First-principles data

BaCu2S3Sr [#5] / DFT (r2SCAN) / formation energy -1.47 eV/atom
BiCoO6SbSr [#61] / r²SCAN+U / formation energy -1.91 eV/atom
LuTe2 [#12] / G0W0@r²SCAN / least direct gap by G0W0 from r2SCAN 1.74 eV / excess of the least direct gap over the band gap by G0W0 from r2SCAN 0.07 eV
B4CeCo [#139] / DFT (r2SCAN) / density 6.56 g/cm³ / energy above competing phases -17 meV/atom / cohesive energy 6.17 eV/atom / states at Fermi level 0.48 per eV per atom
Cu5RuO4 [P-1] / DFT (r2SCAN) (remark: the magnetic order is undecided) / largest atomic moment 1.04 μB / magnetisation 0.00 T / size of the spin polarisation at Fermi level 0.00 % / lead of parallel spins over the best other order -49 meV per magnetic atom
ZrTiO3 [Cc] / r²SCAN+U (remark: the magnetic order is undecided) / magnetic moment 0.10 μB/atom
Al2Co10Y [#71], double counting: fixed, bands: r2scan, kelvin: 600 / r²SCAN+DMFT at 600 K with a fixed double counting, paramagnetic / paramagnet's gap by DMFT 0.0 eV / paramagnet's largest lasting local moment along one axis by DMFT 0.65 μB / largest instantaneous local moment along one axis by DMFT 1.55 μB
CaCrSi [#129], double counting: fixed, bands: r2scan, kelvin: 600 / r²SCAN+DMFT at 600 K with a fixed double counting / magnetic ions' share of the states at the poorer edge of the gap by DMFT, taken as 0 if there is no gap or a wide band sets it 0.00 %
Hg2Rb3 [#71] / DFT (r2SCAN) / density 4.48 g/cm³ / energy above competing phases 21 meV/atom / cohesive energy 0.81 eV/atom / states at Fermi level 0.68 per eV per atom
TiCrMnC [P4/mmm] / DFT-PBEsol / magnetic moment 0.24 μB/atom
CoInRhZr [#216], double counting: fixed, bands: r2scan, kelvin: 600 / r²SCAN+DMFT at 600 K with a fixed double counting, paramagnetic / paramagnet's gap by DMFT 0.0 eV / paramagnet's largest lasting local moment along one axis by DMFT 0.71 μB / largest instantaneous local moment along one axis by DMFT 1.52 μB
Mg4O7V3 [#139] / r²SCAN+U / calculated band gap 1.80 eV